DFT results

At the DFT-PBEsol level, cubic NaBaZnSb (F-43m) (fixed NaBaHgSb cell) shows a Poisson's ratio (Voigt–Reuss–Hill average) of 0.286, a polycrystalline P-wave velocity of 2.933 km s⁻¹, a transverse sound velocity vt of the polycrystalline aggregate of 1.605 km s⁻¹ and a Debye temperature derived from elastic moduli of 169.7 K.